Formula	Space group	Case	Theory	Result
(10-11)-oriented Co2AgSn4 surface	#166	3.6 Å slab	DFT-r2SCAN	surface energy 0.89 J/m2
Mg2HgZnSe4	I-42m	-	DFT-PBEsol	formation energy -0.81 eV/atom
NaLi2LaP2	P-3m1	(11-20) surface, 6.4 Å film	HSE12	ionization potential 4.21 eV
Ga2NP	#115	-	DFT-r2SCAN	lattice constant a 3.555 Å; lattice constant c 9.723 Å
Sc4PAsSb2	#10	selenium incorporated on the arsenic sublattice, 1 of 4 replaced	r2SCAN+SOC	density of states within about 0.4 eV of the Fermi level 0.212 states/eV per atom
IrAg2Zn8	#71	-	r2SCAN+D3(BJ)-ATM	volume 14.7 Å³/atom
LaCe3In2Ge4	#38	-	MACE-MPA-0 (machine-learned potential)	bulk modulus 60 GPa
Ca4Au3Bi	#166	-	DFT-r2SCAN	elastic constant C33 42.51 GPa; elastic constant C44 22.70 GPa; Poisson's ratio (Hill average) 0.294; longitudinal speed of sound in a polycrystal 2.978 km/s; transverse speed of sound in a polycrystal 1.610 km/s; elastic Debye temperature 180.6 K